Computed values

Sc₆SeS₅ (C2/m) by HSE06 (remark: doubtful: it includes the strain energy of another functional's geometry) → ΔEf -2.0 eV/atom
TaWS₃Te (Cm) by SevenNet-l3i5 (machine-learned potential) (remark: doubtful: it includes the strain energy of another functional's geometry) → ΔEf -0.7 eV/atom
Pd₈AgZn₂ (Immm) by r2SCAN → ΔEf -0.2 eV/atom
In₇Te₁₀ (R32) by r²SCAN+rVV10 → ΔEf -0.4 eV/atom